Crystal  Symmetry  System  Functional  Average distance between the defect N atom and 2 neighboring O atoms [Å]  Total spin moment m_spin [μ_B]
monoclinic HfO2  P21/c  substitutional nitrogen on the oxygen site adjacent to substitutional barium on the hafnium site (N_O–Ba_Hf), C1-symmetric defect at the 3-fold O site, q = +2  r2SCAN meta-GGA  1.363  1